Relaxed structures from a DFT study of interstitial B at the Si core of the basal 30° Shockley partial in SiC (P63mc)

They can include metastable forms and reference structures, such as a clean host or a free molecule. Learned potentials proposed many of the starting structures, and made any amorphous part.

The defect in the dipole's cell (BC448Si448, charge +1), relaxed in r2SCAN:
897
Lattice="19.1785 -20.1684 -0.681 18.2296 20.1684 0.7312 0 0 12.3107" pbc="T T T"
Si 11.867 0.265 0.044
C 24.353 -2.769 0.129
Si 20.808 -2.193 0.127
C 15.391 -0.33 0.082
C 17.272 -17.957 0.195
Si 20.837 -17.332 0.2
C 20.896 -5.347 0.249
Si 19.101 -4.727 0.231
C 19.048 -2.831 0.157
Si 15.487 -2.218 0.191
C 15.553 -15.435 0.282
C 20.888 -15.441 0.253
Si 19.115 -14.808 0.262
C 19.141 -12.912 0.292
C 24.502 -12.925 0.322
Si 15.585 -12.288 0.322
Si 20.926 -12.289 0.296
C 15.592 -10.404 0.323
C 20.933 -10.396 0.309
Si 17.368 -9.772 0.304
Si 22.714 -9.761 0.334
C 17.361 -7.879 0.287
C 22.706 -7.856 0.331
Si 15.581 -7.261 0.298
Si 20.916 -7.242 0.292
C 15.561 -5.376 0.271
Si 13.78 -4.756 0.31
Si 24.476 -4.671 0.285
C 13.74 -2.863 0.274
Si 10.249 -2.318 0.336
C 13.805 -12.905 0.357
C 10.257 -10.393 0.419
C 26.289 -10.401 0.399
Si 12.037 -9.775 0.37
C 12.033 -7.894 0.353
Si 10.253 -7.286 0.413
Si 26.287 -7.199 0.422
C 10.249 -5.414 0.419
C 26.287 -5.262 0.41
Si 28.071 -9.767 0.466
C 28.068 -7.849 0.502
Si 8.479 -4.785 0.494
C 8.487 -2.907 0.536
C 31.677 -5.35 0.621
Si 29.9 -4.704 0.579
Si 8.667 0.247 0.593
C 3.223 -2.845 0.671
C 29.927 -2.802 0.666
Si 5 -2.221 0.653
Si 31.764 -2.193 0.719
C 5.075 -0.327 0.752
C 31.892 -0.299 0.843
Si 3.328 0.313 0.782
Si 35.428 0.321 0.845
Si 30.162 0.343 0.903
C 3.426 2.203 0.878
Si 7.05 2.787 0.942
C 8.847 2.115 0.991
C 30.203 2.239 1.015
Si 33.743 2.846 0.961
C 7.09 4.686 1.002
Si 5.304 5.338 0.97
Si 28.485 2.973 1.11
C 28.488 4.823 1.146
Si 10.697 5.296 1.126
Si 32.019 5.375 1.061
C 10.69 7.212 1.132
Si 7.112 7.86 1.05
Si 26.709 5.422 1.214
C 26.708 7.296 1.216
Si 12.473 7.851 1.211
Si 28.488 7.905 1.16
C 12.466 9.753 1.225
Si 24.927 10.4 1.219
C 24.93 12.28 1.219
Si 25.034 0.416 1.306
C 24.983 2.286 1.267
Si 23.205 2.884 1.338
C 12.496 4.684 1.259
C 17.863 4.727 1.35
C 23.176 4.763 1.299
Si 16.074 5.35 1.324
Si 21.397 5.38 1.326
C 16.052 7.246 1.284
C 21.382 7.268 1.299
Si 17.827 7.877 1.302
Si 23.152 7.899 1.272
C 17.819 9.766 1.293
C 23.15 9.777 1.259
Si 14.251 10.388 1.268
Si 19.597 10.4 1.29
C 14.256 12.29 1.293
C 19.606 12.293 1.3
Si 12.477 12.92 1.266
Si 17.831 12.915 1.313
Si 23.16 12.909 1.267
C 17.856 14.804 1.348
C 23.176 14.791 1.301
Si 21.413 15.431 1.341
C 14.338 2.19 1.417
C 19.702 2.218 1.408
Si 12.521 2.786 1.352
Si 17.911 2.839 1.415
Si 16.087 15.437 1.353
C 16.138 17.333 1.416
Si 17.929 17.964 1.427
C 23.342 -0.285 1.49
Si 19.797 0.325 1.518
C 18.007 19.859 1.502
C 18.054 -0.32 1.565
Si 14.447 0.299 1.595
C 19.933 -17.959 1.725
Si 18.17 -17.328 1.743
C 16.391 -2.846 1.729
C 21.737 -2.814 1.699
Si 18.144 -2.209 1.682
Si 23.505 -2.169 1.679
B 26.685 -1.655 1.713
C 12.66 -0.352 1.691
C 18.216 -15.439 1.795
Si 16.448 -14.805 1.822
Si 21.793 -14.815 1.802
C 21.819 -12.915 1.833
Si 18.252 -12.29 1.835
C 18.26 -10.401 1.842
Si 20.038 -9.768 1.843
C 14.694 -7.882 1.846
C 20.03 -7.87 1.831
Si 18.246 -7.253 1.819
C 18.224 -5.364 1.781
C 23.586 -5.322 1.828
Si 16.438 -4.739 1.792
Si 21.781 -4.714 1.782
Si 12.826 -2.234 1.805
C 16.471 -12.913 1.852
Si 12.924 -12.276 1.906
Si 23.607 -12.294 1.858
C 12.927 -10.4 1.901
C 23.611 -10.394 1.879
Si 14.702 -9.772 1.865
Si 25.395 -9.761 1.929
C 25.39 -7.843 1.944
Si 12.912 -7.267 1.881
Si 23.598 -7.229 1.872
C 12.893 -5.38 1.865
Si 11.113 -4.759 1.941
C 11.066 -2.833 1.949
Si 9.364 -9.775 1.967
C 9.363 -7.9 1.957
Si 7.59 -7.276 2.018
C 7.599 -5.401 2.043
Si 27.236 -4.696 1.979
Si 28.981 -7.242 2.061
C 29.006 -5.344 2.094
Si 5.84 -4.75 2.106
Si 7.665 -2.259 2.118
Si 32.592 -4.727 2.184
C 5.877 -2.856 2.166
Si 2.352 -2.208 2.222
C 7.826 -0.367 2.196
C 27.407 -2.852 2.262
C 32.642 -2.827 2.258
Si 29.181 -2.181 2.285
Si 34.445 -2.202 2.283
C 2.422 -0.313 2.299
Si 0.672 0.319 2.323
Si 6.026 0.287 2.28
Si 27.685 0.519 2.275
C 34.529 -0.307 2.375
Si 32.775 0.329 2.411
C 6.126 2.175 2.449
Si 4.345 2.82 2.434
C 29.315 -0.297 2.462
C 32.848 2.218 2.495
C 4.395 4.714 2.493
Si 9.779 2.727 2.621
Si 31.098 2.861 2.557
C 9.79 4.646 2.629
C 31.126 4.747 2.604
Si 8 5.309 2.565
C 8.008 7.222 2.594
C 27.612 2.333 2.664
Si 29.372 5.416 2.677
C 29.376 7.291 2.69
Si 9.793 7.847 2.661
C 9.789 9.755 2.693
C 25.816 9.775 2.749
C 26.124 -0.419 2.793
Si 25.852 2.913 2.778
C 25.829 4.782 2.772
Si 13.393 5.328 2.8
Si 24.054 5.396 2.822
C 13.375 7.23 2.765
C 18.721 7.255 2.846
C 24.044 7.278 2.807
Si 15.154 7.865 2.812
Si 20.493 7.885 2.839
Si 25.818 7.903 2.762
C 15.145 9.758 2.812
C 20.487 9.77 2.826
Si 11.575 10.385 2.758
Si 16.927 10.393 2.831
Si 22.263 10.403 2.803
C 11.58 12.291 2.791
C 16.935 12.29 2.847
C 22.269 12.29 2.808
Si 15.158 12.912 2.841
Si 20.498 12.915 2.84
C 11.605 2.135 2.894
C 22.352 2.228 2.897
Si 15.235 2.824 2.943
Si 20.569 2.85 2.932
C 15.189 4.713 2.864
C 20.526 4.736 2.878
Si 18.742 5.362 2.881
C 15.185 14.806 2.878
C 20.52 14.801 2.874
Si 18.754 15.435 2.896
Si 22.438 0.338 3.011
C 17.034 2.206 2.964
C 18.799 17.329 2.955
C 15.4 -0.334 3.125
C 20.698 -0.311 3.074
Si 17.143 0.312 3.078
C 19.049 -2.833 3.235
Si 20.809 -2.198 3.21
C 17.272 -17.957 3.273
Si 20.838 -17.333 3.276
C 20.888 -15.442 3.33
Si 19.115 -14.809 3.339
C 15.562 -5.377 3.345
C 20.896 -5.353 3.325
Si 19.101 -4.73 3.309
C 13.74 -2.868 3.33
C 24.468 -2.82 3.296
Si 15.487 -2.222 3.255
Si 11.788 0.254 3.292
C 15.554 -15.435 3.36
C 13.807 -12.906 3.433
C 19.141 -12.913 3.37
C 24.499 -12.923 3.399
Si 15.586 -12.288 3.397
Si 20.926 -12.29 3.373
C 15.592 -10.405 3.398
C 20.932 -10.397 3.386
Si 12.037 -9.775 3.446
Si 17.369 -9.773 3.38
Si 22.714 -9.764 3.411
C 12.033 -7.894 3.43
C 17.361 -7.88 3.362
C 22.707 -7.86 3.407
Si 15.581 -7.262 3.375
Si 20.916 -7.246 3.369
Si 13.781 -4.759 3.382
Si 24.479 -4.727 3.381
C 10.256 -10.392 3.497
C 26.288 -10.404 3.477
Si 28.074 -9.777 3.545
Si 10.253 -7.287 3.481
Si 26.289 -7.234 3.503
C 10.248 -5.417 3.489
C 26.292 -5.322 3.49
C 28.073 -7.865 3.579
Si 8.476 -4.791 3.583
C 8.474 -2.918 3.646
Si 10.227 -2.317 3.596
Si 26.267 -2.326 3.598
C 31.692 -5.361 3.704
Si 29.922 -4.72 3.672
C 3.223 -2.844 3.743
Si 5.002 -2.221 3.722
C 30.019 -2.82 3.8
Si 31.803 -2.191 3.829
C 5.084 -0.326 3.795
Si 3.332 0.312 3.839
Si 8.592 0.262 3.842
C 31.881 -0.295 3.95
Si 35.431 0.321 3.925
Si 30.13 0.353 4.017
C 3.429 2.202 3.953
Si 7.036 2.803 4.027
Si 33.744 2.846 4.039
Si 5.3 5.343 4.048
C 8.812 2.139 4.088
C 30.209 2.236 4.101
C 7.082 4.696 4.081
Si 32.021 5.374 4.138
Si 7.111 7.858 4.128
C 10.216 -0.507 4.159
Si 28.477 2.911 4.202
C 28.483 4.787 4.219
Si 10.698 5.296 4.2
C 10.69 7.211 4.208
Si 28.487 7.906 4.236
C 25.019 2.199 4.325
C 12.501 4.688 4.33
Si 26.713 5.411 4.292
C 26.71 7.289 4.292
Si 12.474 7.849 4.29
Si 23.154 7.896 4.349
C 12.468 9.749 4.305
C 23.151 9.775 4.335
Si 14.253 10.385 4.347
Si 24.927 10.4 4.296
C 24.93 12.281 4.295
Si 12.484 12.912 4.345
Si 23.16 12.909 4.342
Si 25.12 0.295 4.444
Si 12.534 2.796 4.423
Si 23.229 2.847 4.409
C 17.862 4.725 4.427
C 23.19 4.737 4.375
Si 16.073 5.348 4.402
Si 21.406 5.368 4.403
C 16.051 7.244 4.362
C 21.387 7.26 4.377
Si 17.827 7.876 4.379
C 17.819 9.764 4.37
Si 19.598 10.399 4.367
C 14.261 12.286 4.371
C 19.606 12.291 4.378
Si 17.832 12.914 4.391
C 17.858 14.803 4.426
C 23.176 14.792 4.374
Si 16.09 15.436 4.432
Si 21.413 15.431 4.416
C 23.368 -0.315 4.544
C 14.354 2.191 4.488
C 19.699 2.215 4.486
Si 17.909 2.836 4.492
C 16.141 17.332 4.495
Si 17.931 17.963 4.506
C 18.037 -0.32 4.643
Si 19.789 0.321 4.594
C 18.009 19.859 4.582
C 12.844 -0.367 4.747
Si 14.531 0.297 4.656
C 19.936 -17.96 4.803
Si 18.171 -17.329 4.821
C 16.38 -2.843 4.807
C 21.728 -2.828 4.77
Si 18.137 -2.209 4.758
Si 23.491 -2.198 4.775
C 18.217 -15.44 4.873
Si 16.448 -14.805 4.9
Si 21.79 -14.812 4.88
C 16.47 -12.912 4.93
C 21.817 -12.914 4.911
Si 18.252 -12.29 4.913
Si 23.605 -12.296 4.937
C 18.259 -10.402 4.919
Si 14.707 -9.778 4.942
Si 20.037 -9.769 4.921
C 14.705 -7.895 4.923
C 20.029 -7.872 4.908
Si 18.244 -7.254 4.896
C 12.927 -5.42 4.942
C 18.22 -5.364 4.858
C 23.581 -5.346 4.915
Si 16.433 -4.738 4.869
Si 21.778 -4.726 4.86
Si 12.87 -2.261 4.878
Si 12.925 -12.276 4.981
C 12.928 -10.399 4.978
C 23.609 -10.397 4.958
Si 9.366 -9.771 5.045
Si 25.393 -9.769 5.009
C 9.365 -7.892 5.035
C 25.388 -7.858 5.026
Si 12.929 -7.287 4.958
Si 23.596 -7.243 4.956
Si 11.153 -4.838 5.015
C 11.166 -3.009 5.018
Si 7.589 -7.278 5.096
Si 28.976 -7.245 5.138
C 7.591 -5.406 5.123
Si 27.21 -4.715 5.059
C 27.242 -2.786 5.099
C 28.992 -5.339 5.171
Si 5.83 -4.756 5.184
C 5.844 -2.87 5.245
Si 7.602 -2.251 5.199
Si 32.601 -4.73 5.266
C 32.67 -2.833 5.349
Si 2.359 -2.209 5.3
Si 29.073 -2.161 5.303
C 7.615 -0.358 5.297
Si 34.457 -2.202 5.369
C 2.442 -0.313 5.375
Si 0.68 0.318 5.401
Si 5.929 0.303 5.372
C 29.182 -0.273 5.523
C 34.539 -0.307 5.454
Si 32.79 0.332 5.486
C 6.101 2.189 5.529
Si 4.335 2.832 5.515
C 32.852 2.22 5.575
Si 31.102 2.864 5.635
C 4.388 4.721 5.571
Si 8.002 5.309 5.642
Si 9.798 2.74 5.689
C 9.796 4.653 5.706
C 31.127 4.749 5.681
Si 29.372 5.415 5.742
C 8.008 7.221 5.672
Si 9.794 7.844 5.74
C 27.597 2.359 5.751
C 25.821 4.78 5.842
C 13.374 7.227 5.844
C 29.377 7.291 5.761
Si 25.817 7.905 5.836
C 9.79 9.751 5.772
C 25.816 9.778 5.825
Si 11.574 10.384 5.836
C 10.243 -0.516 5.898
Si 25.842 2.909 5.852
C 15.187 4.712 5.944
Si 13.391 5.324 5.881
Si 24.052 5.396 5.898
C 18.721 7.254 5.923
C 24.043 7.279 5.883
Si 15.153 7.863 5.891
Si 20.494 7.884 5.915
C 15.145 9.756 5.89
C 20.487 9.769 5.902
Si 16.927 10.392 5.909
Si 22.263 10.403 5.88
C 11.578 12.292 5.868
C 16.937 12.288 5.926
C 22.27 12.291 5.885
Si 15.161 12.91 5.92
Si 20.499 12.915 5.917
C 25.965 -0.313 5.997
C 11.636 2.154 5.954
C 17.03 2.206 6.044
C 22.361 2.223 5.97
Si 15.23 2.823 6.024
Si 20.573 2.848 6.005
C 20.528 4.734 5.954
Si 18.743 5.361 5.957
C 15.191 14.802 5.957
C 20.522 14.802 5.952
Si 18.756 15.436 5.974
C 18.803 17.331 6.034
C 20.703 -0.313 6.141
Si 22.451 0.333 6.08
Si 27.603 0.544 6.12
C 15.389 -0.33 6.235
Si 11.866 0.265 6.199
Si 17.136 0.312 6.173
C 19.045 -2.834 6.309
Si 15.485 -2.219 6.343
Si 20.805 -2.201 6.283
C 17.273 -17.956 6.352
Si 20.837 -17.332 6.356
C 15.553 -15.434 6.438
C 20.888 -15.442 6.409
Si 19.114 -14.809 6.417
C 19.14 -12.913 6.448
C 17.361 -7.88 6.441
Si 20.915 -7.248 6.448
C 15.56 -5.376 6.425
C 20.893 -5.356 6.404
Si 19.099 -4.731 6.385
C 13.738 -2.863 6.428
C 24.433 -2.809 6.358
C 13.805 -12.905 6.511
C 24.501 -12.927 6.477
Si 15.585 -12.288 6.477
Si 20.925 -12.291 6.451
C 15.592 -10.404 6.479
C 20.931 -10.399 6.464
Si 12.037 -9.775 6.525
Si 17.368 -9.773 6.459
Si 22.712 -9.767 6.491
C 12.033 -7.894 6.508
C 22.704 -7.865 6.489
Si 15.581 -7.262 6.453
Si 13.779 -4.756 6.464
Si 24.472 -4.711 6.458
Si 10.249 -2.319 6.491
Si 26.21 -2.152 6.463
C 10.258 -10.393 6.573
C 26.288 -10.406 6.557
Si 28.073 -9.776 6.623
Si 10.253 -7.286 6.568
Si 26.284 -7.231 6.581
C 10.249 -5.414 6.574
C 26.279 -5.32 6.566
Si 8.479 -4.785 6.649
C 28.069 -7.862 6.657
Si 29.91 -4.709 6.742
C 8.486 -2.907 6.691
Si 8.667 0.247 6.748
C 31.683 -5.355 6.779
C 3.223 -2.845 6.827
C 29.963 -2.809 6.824
Si 5 -2.221 6.809
Si 31.776 -2.194 6.883
C 5.075 -0.327 6.907
Si 3.328 0.313 6.938
C 31.889 -0.298 7.006
Si 35.431 0.322 7.004
C 3.426 2.203 7.034
Si 30.154 0.344 7.074
C 8.847 2.115 7.147
Si 7.05 2.787 7.097
Si 33.744 2.847 7.118
Si 5.303 5.337 7.126
C 30.204 2.24 7.173
C 7.09 4.685 7.157
Si 32.019 5.375 7.216
Si 7.112 7.857 7.207
Si 28.483 2.973 7.275
C 28.49 4.825 7.296
Si 10.697 5.295 7.282
C 10.69 7.211 7.288
Si 28.488 7.904 7.312
C 24.994 2.254 7.419
C 12.496 4.683 7.415
Si 26.71 5.424 7.362
C 16.052 7.246 7.439
C 26.708 7.297 7.365
Si 12.473 7.85 7.368
Si 23.152 7.899 7.425
C 12.467 9.751 7.383
C 17.819 9.765 7.448
C 23.15 9.776 7.412
Si 14.251 10.387 7.425
Si 19.598 10.399 7.444
Si 24.927 10.4 7.373
C 14.258 12.288 7.449
C 24.93 12.28 7.373
Si 12.479 12.917 7.422
Si 23.16 12.909 7.422
Si 25.058 0.36 7.53
Si 12.521 2.785 7.507
Si 23.215 2.87 7.49
C 17.862 4.727 7.503
C 23.179 4.754 7.453
Si 16.073 5.35 7.478
Si 21.4 5.376 7.481
C 21.383 7.265 7.455
Si 17.827 7.877 7.456
C 19.606 12.292 7.455
Si 17.832 12.914 7.469
C 17.859 14.803 7.505
C 23.176 14.791 7.456
Si 16.091 15.436 7.511
Si 21.413 15.431 7.496
C 23.33 -0.295 7.643
C 14.338 2.189 7.572
C 19.699 2.217 7.558
Si 17.91 2.839 7.567
C 16.146 17.332 7.579
Si 17.933 17.964 7.586
C 18.048 -0.321 7.714
Si 14.447 0.298 7.75
Si 19.79 0.324 7.665
C 18.009 19.859 7.66
C 21.718 -2.822 7.846
Si 18.136 -2.21 7.833
Si 23.482 -2.179 7.841
C 12.66 -0.352 7.846
C 19.933 -17.958 7.881
Si 18.17 -17.328 7.899
C 18.222 -5.366 7.936
Si 16.436 -4.74 7.946
Si 21.775 -4.72 7.937
C 16.385 -2.847 7.882
C 18.216 -15.439 7.951
Si 16.448 -14.805 7.977
Si 21.793 -14.815 7.957
C 16.471 -12.913 8.007
C 21.818 -12.916 7.989
Si 18.252 -12.29 7.991
Si 23.606 -12.295 8.014
C 18.259 -10.402 7.997
C 23.609 -10.397 8.036
Si 14.702 -9.772 8.02
Si 20.037 -9.769 7.999
C 14.694 -7.881 8.001
C 20.029 -7.873 7.987
Si 12.913 -7.267 8.036
Si 18.245 -7.254 7.974
Si 23.594 -7.235 8.034
C 12.893 -5.38 8.02
C 23.577 -5.336 7.992
C 27.212 -2.725 8.033
Si 12.825 -2.234 7.96
Si 12.924 -12.275 8.06
C 12.928 -10.398 8.056
Si 9.365 -9.774 8.122
Si 25.393 -9.764 8.088
C 9.363 -7.899 8.112
C 25.385 -7.851 8.105
Si 11.113 -4.759 8.097
Si 27.194 -4.663 8.108
C 11.066 -2.833 8.104
Si 7.59 -7.276 8.173
Si 28.968 -7.229 8.214
C 7.599 -5.401 8.199
C 28.978 -5.32 8.242
Si 5.84 -4.75 8.261
Si 32.59 -4.725 8.342
C 5.877 -2.856 8.321
Si 7.666 -2.259 8.273
Si 29.058 -2.158 8.348
C 32.642 -2.827 8.418
Si 2.353 -2.208 8.379
Si 34.443 -2.201 8.443
C 7.827 -0.367 8.352
Si 6.027 0.287 8.436
C 2.423 -0.313 8.455
C 34.528 -0.306 8.532
Si 0.673 0.32 8.479
Si 27.625 0.559 8.478
C 29.264 -0.287 8.614
Si 32.772 0.33 8.568
C 6.126 2.175 8.604
Si 4.345 2.82 8.59
C 4.395 4.714 8.649
C 32.848 2.22 8.652
Si 31.097 2.864 8.714
Si 8.001 5.309 8.721
C 27.611 2.376 8.834
Si 9.78 2.727 8.777
C 9.79 4.646 8.785
C 31.125 4.75 8.759
Si 29.371 5.421 8.83
C 8.008 7.222 8.75
C 29.376 7.295 8.844
Si 9.793 7.847 8.819
Si 25.845 2.951 8.922
C 25.827 4.811 8.915
C 13.375 7.231 8.921
Si 25.817 7.906 8.914
C 9.788 9.754 8.851
C 25.816 9.778 8.903
Si 11.571 10.389 8.914
C 11.572 12.299 8.945
C 11.606 2.135 9.05
C 22.34 2.24 9.046
C 15.189 4.714 9.019
C 20.52 4.742 9.032
Si 13.393 5.329 8.956
Si 18.738 5.365 9.035
Si 24.049 5.409 8.974
C 18.718 7.257 9.001
C 24.041 7.288 8.96
Si 15.154 7.865 8.968
Si 20.49 7.889 8.992
C 15.145 9.758 8.968
C 20.486 9.772 8.98
Si 16.927 10.394 8.986
Si 22.263 10.404 8.957
C 16.935 12.291 9.003
C 22.27 12.291 8.963
Si 15.157 12.913 8.997
Si 20.498 12.915 8.995
C 15.184 14.807 9.034
C 20.52 14.801 9.03
C 26.023 -0.231 9.076
C 17.034 2.207 9.118
Si 15.235 2.824 9.098
Si 20.562 2.856 9.082
Si 18.755 15.435 9.052
C 18.802 17.329 9.114
C 20.674 -0.308 9.219
Si 17.142 0.312 9.232
Si 22.407 0.348 9.154
C 15.399 -0.335 9.28
C 17.272 -17.956 9.428
Si 20.839 -17.332 9.432
C 19.032 -2.834 9.386
C 24.432 -2.777 9.414
Si 15.486 -2.222 9.41
Si 20.785 -2.196 9.352
Si 26.216 -2.095 9.441
Si 11.789 0.254 9.448
C 15.553 -15.434 9.515
C 20.889 -15.441 9.486
Si 19.115 -14.809 9.495
C 19.141 -12.913 9.525
Si 20.926 -12.29 9.529
C 20.932 -10.397 9.542
Si 17.368 -9.772 9.536
C 17.361 -7.879 9.518
Si 15.581 -7.262 9.531
Si 20.915 -7.245 9.525
C 15.561 -5.376 9.5
C 20.891 -5.353 9.481
Si 13.781 -4.758 9.537
Si 19.097 -4.729 9.463
Si 24.473 -4.686 9.526
C 13.74 -2.868 9.486
C 13.806 -12.904 9.589
C 24.5 -12.922 9.555
Si 15.585 -12.288 9.553
C 15.592 -10.404 9.553
C 26.288 -10.401 9.635
Si 12.037 -9.774 9.602
Si 22.713 -9.764 9.568
C 12.034 -7.893 9.586
C 22.704 -7.861 9.567
Si 10.253 -7.287 9.637
C 10.248 -5.417 9.645
C 26.279 -5.289 9.633
C 10.257 -10.389 9.652
Si 28.071 -9.768 9.7
C 28.066 -7.852 9.734
Si 26.285 -7.208 9.653
Si 8.477 -4.791 9.738
Si 29.895 -4.697 9.817
C 8.474 -2.918 9.802
Si 10.228 -2.317 9.752
C 31.673 -5.349 9.855
C 3.224 -2.844 9.899
C 29.931 -2.8 9.901
Si 5.002 -2.221 9.878
Si 31.752 -2.187 9.96
C 5.084 -0.327 9.951
Si 3.332 0.312 9.995
Si 8.593 0.262 9.997
C 31.863 -0.292 10.096
Si 35.431 0.322 10.079
C 3.429 2.203 10.109
Si 30.109 0.356 10.156
C 8.812 2.139 10.243
Si 7.036 2.803 10.182
Si 33.744 2.847 10.194
C 7.082 4.696 10.237
Si 5.3 5.343 10.204
C 10.217 -0.507 10.314
C 30.204 2.242 10.254
Si 32.02 5.376 10.293
Si 7.111 7.86 10.285
Si 28.476 2.935 10.356
C 28.484 4.805 10.379
Si 10.699 5.296 10.356
Si 26.711 5.425 10.444
C 10.691 7.212 10.364
C 26.709 7.3 10.447
Si 12.473 7.852 10.445
Si 28.487 7.909 10.392
Si 25.028 0.481 10.506
C 24.967 2.339 10.465
C 12.502 4.688 10.486
C 23.167 4.778 10.529
C 16.05 7.246 10.517
C 21.378 7.274 10.532
Si 17.825 7.878 10.534
Si 23.15 7.903 10.503
C 12.465 9.754 10.46
C 17.819 9.766 10.526
C 23.15 9.779 10.49
Si 14.25 10.389 10.502
Si 19.597 10.401 10.523
Si 24.927 10.401 10.451
C 14.254 12.291 10.526
C 19.606 12.293 10.533
C 24.931 12.282 10.45
Si 12.474 12.922 10.499
Si 17.831 12.915 10.547
Si 23.161 12.91 10.498
C 23.177 14.792 10.529
C 14.355 2.191 10.644
C 19.697 2.219 10.641
Si 12.535 2.796 10.579
Si 17.907 2.838 10.648
Si 23.197 2.904 10.557
C 17.86 4.727 10.582
Si 16.071 5.349 10.557
Si 21.392 5.388 10.558
C 17.857 14.804 10.582
Si 16.087 15.437 10.587
Si 21.414 15.431 10.571
C 23.317 -0.265 10.681
Si 19.782 0.325 10.748
C 16.138 17.333 10.652
Si 17.929 17.964 10.662
C 18.008 19.859 10.738
C 18.033 -0.319 10.8
Si 14.533 0.298 10.812
C 21.696 -2.815 10.906
Si 18.134 -2.208 10.915
Si 23.44 -2.154 10.872
C 12.845 -0.367 10.903
C 19.936 -17.96 10.958
Si 18.171 -17.329 10.976
C 18.216 -15.439 11.028
Si 21.79 -14.81 11.036
C 18.22 -5.363 11.015
Si 16.432 -4.738 11.026
Si 21.775 -4.713 11.01
C 16.378 -2.842 10.964
Si 12.871 -2.261 11.034
Si 16.448 -14.805 11.055
C 16.47 -12.912 11.085
C 21.818 -12.912 11.067
Si 12.924 -12.274 11.138
Si 18.252 -12.289 11.069
Si 23.607 -12.293 11.092
C 12.928 -10.398 11.134
C 18.259 -10.401 11.075
C 23.611 -10.392 11.114
Si 14.707 -9.777 11.098
Si 20.037 -9.767 11.077
C 14.705 -7.894 11.079
C 20.028 -7.87 11.065
Si 12.93 -7.286 11.114
Si 18.243 -7.252 11.053
Si 23.596 -7.226 11.108
C 12.927 -5.419 11.098
C 23.581 -5.326 11.064
C 27.173 -2.689 11.076
Si 9.366 -9.77 11.2
Si 25.395 -9.756 11.164
C 9.366 -7.891 11.191
C 25.389 -7.837 11.181
Si 11.153 -4.838 11.171
Si 27.176 -4.627 11.184
C 11.166 -3.009 11.174
Si 7.589 -7.278 11.252
Si 28.962 -7.218 11.291
C 7.591 -5.406 11.279
C 28.965 -5.304 11.319
Si 5.83 -4.756 11.339
Si 32.588 -4.726 11.415
C 5.845 -2.87 11.401
Si 7.603 -2.251 11.355
Si 29.009 -2.139 11.427
C 32.637 -2.829 11.487
Si 2.359 -2.208 11.455
Si 34.44 -2.201 11.516
C 7.615 -0.358 11.452
C 2.441 -0.313 11.531
Si 5.93 0.303 11.527
C 34.533 -0.307 11.604
Si 0.68 0.318 11.556
Si 32.784 0.331 11.631
C 29.167 -0.257 11.666
C 6.102 2.189 11.684
C 32.85 2.22 11.728
Si 4.335 2.832 11.67
C 4.388 4.722 11.727
Si 9.798 2.74 11.844
Si 31.1 2.865 11.785
C 31.126 4.75 11.837
Si 8.002 5.31 11.798
C 8.008 7.223 11.828
C 27.589 2.38 11.908
C 9.796 4.653 11.862
Si 29.372 5.422 11.9
C 29.376 7.295 11.92
Si 9.793 7.849 11.895
C 9.787 9.757 11.927
C 25.85 -0.085 11.999
Si 25.828 2.946 11.998
C 25.819 4.808 12.001
Si 13.391 5.325 12.036
C 13.374 7.228 11.999
C 24.04 7.29 12.039
Si 15.153 7.865 12.046
Si 25.817 7.908 11.994
C 15.145 9.759 12.045
C 25.817 9.78 11.982
Si 11.569 10.393 11.991
Si 22.263 10.405 12.036
C 11.567 12.305 12.023
C 22.27 12.292 12.041
C 10.244 -0.516 12.054
C 11.637 2.154 12.109
C 22.353 2.245 12.127
C 15.187 4.713 12.1
C 20.522 4.742 12.11
Si 18.739 5.365 12.113
Si 24.045 5.412 12.053
C 18.719 7.257 12.078
Si 20.49 7.89 12.071
C 20.486 9.774 12.059
Si 16.927 10.394 12.064
C 16.934 12.291 12.081
Si 15.156 12.914 12.074
Si 20.498 12.916 12.073
C 15.182 14.807 12.11
C 20.521 14.802 12.107
Si 18.755 15.436 12.129
Si 22.434 0.353 12.224
Si 27.57 0.553 12.209
C 17.031 2.207 12.201
Si 15.231 2.823 12.18
Si 20.567 2.856 12.162
C 18.803 17.331 12.189
Si 25.996 -1.895 12.257
C 20.696 -0.306 12.302
Si 17.138 0.313 12.332
